amorphous SiO2 with 4.1 OH per nm², band of the skeletal bend at CH bonded to two C and Hf (mixed with the skeletal bend at Hf bonded to five C, two N and O; bend of CH bonded to two C and Hf; the higher in wavenumber of 2 such; 2 modes per cell) at the reacting site before the step O-H* + O-Hf(C5H5)(NMe2)2* → (O)2Hf(C5H5)(NMe2)* + HNMe2 (earlier: HfCp(NMe2)3 binds at O-H and loses NMe2 as HNMe2), 1.5 nm² cell by r2SCAN+rVV10 (remark: one small patch, and a learned potential made the glass) → weight of the assigned motion in the band 55 %